Calculated properties

compound & system & functional & remark & initial-state contribution to the O 1s binding energy shift from the average over O atoms in the defect-free film [eV] & O 1s binding energy shift in the initial-state approximation, relative to the same atom without the defect [eV] \\
\hline
a-InGaZnO4 model prepared by cooling at 270 K/ps & O atom (bonded to 2 Ga and 1 Zn; 3.73 Å from the defect) at interstitial H (charge -1; as H on metal; nearest metals Ga at 1.8 Å, Zn at 1.8 Å, Zn at 2.0 Å, Ga at 2.7 Å and In at 3.5 Å) & DFT (r2SCAN) & not checked against measurements; a learned potential made the glass; usually not the lowest form at this charge; without the cell's charged background, about 0.2 eV higher per unit of positive charge; with the core hole its sign may differ & -0.41 & -0.10 \\
amorphous In-Ga-Zn oxide (In:Ga:Zn = 2:1:1) & O atom (bonded to 2 In and 1 Ga; 3.19 Å from the defect) at an O vacancy (charge +2; the missing O was bonded to 2 In, 1 Ga and 1 Zn; nearest metals Zn at 2.2 Å, Ga at 2.4 Å, In at 2.4 Å, In at 2.6 Å and Zn at 3.5 Å) & DFT (r2SCAN) & not checked against measurements; a learned potential made the glass; without the cell's charged background, about 0.2 eV higher per unit of positive charge; with the core hole its sign may differ & -0.38 & 0.25 \\
amorphous In-Ga-Zn-O (In:Ga:Zn = 4:1:1) & O atom (bonded to 2 In and 1 Ga; to 2 In, 1 Ga and 1 Zn without the defect; 3.39 Å from the defect) at an O vacancy holding one H (charge +1; as H on metal; the missing O was bonded to 3 In and 1 Ga; nearest metals In at 2.2 Å, In at 2.3 Å, Zn at 2.8 Å, In at 2.8 Å and Ga at 3.3 Å) & DFT (r2SCAN) & not checked against measurements; a learned potential made the glass; without the cell's charged background, about 0.2 eV higher per unit of positive charge; with the core hole its sign may differ & -0.22 & -0.58 \\
amorphous In-Ga-Zn-O (In:Ga:Zn = 5:1:6) & O atom (bonded to 1 In, 1 Ga and 1 Zn; 3.90 Å from the defect) at interstitial H (charge +1; as a hydroxyl; nearest metals Zn at 2.4 Å, Zn at 2.4 Å, In at 2.5 Å, Zn at 2.8 Å and In at 2.9 Å) & DFT (r2SCAN) & not checked against measurements; a learned potential made the glass; without the cell's charged background, about 0.2 eV higher per unit of positive charge; with the core hole its sign may differ & 0.50 & 0.06 \\
amorphous In-Ga-Zn oxide (In:Ga:Zn = 1:2:1) & O atom (bonded to 1 In and 2 Ga; 3.52 Å from the defect) at an O vacancy (charge +2; the missing O was bonded to 1 Ga and 3 Zn; nearest metals Zn at 2.2 Å, Zn at 2.4 Å, Ga at 2.7 Å, Zn at 2.9 Å and In at 3.5 Å) & DFT (r2SCAN) & not checked against measurements; a learned potential made the glass; without the cell's charged background, about 0.2 eV higher per unit of positive charge; with the core hole its sign may differ & -0.34 & -0.05 \\
amorphous In-Zn oxide (In:Zn = 1:1) & O atom (bonded to 4 In; 2.81 Å from the defect) at interstitial H (charge +1; as a hydroxyl; nearest metals In at 2.6 Å, Zn at 2.6 Å, In at 2.7 Å, In at 2.9 Å and In at 3.0 Å) & DFT (r2SCAN) & not checked against measurements; a learned potential made the glass; includes a lasting rearrangement of the glass; without the cell's charged background, about 0.2 eV higher per unit of positive charge; with the core hole its sign may differ & -0.31 & -0.06 \\